| formula | symmetry | method | result |
|---|---|---|---|
| NiRh4ZnGa2 | P4/mmm | r²SCAN + spin-orbit coupling | rhodium orbital moment m_orb for S ∥ c 0.016 Bohr magnetons; orbital magnetic moment of rhodium with spins along the a axis 0.014 Bohr magnetons |
| Na2VAs2 | Ibam | r²SCAN + spin-orbit coupling | arsenic orbital moment m_orb for S ∥ c 0.008 Bohr magnetons; μ_orb of V (spins ∥ [0.23 1 0]) -0.010 Bohr magnetons; μ_orb of As (spins ∥ [0.23 1 0]) 0.006 Bohr magnetons |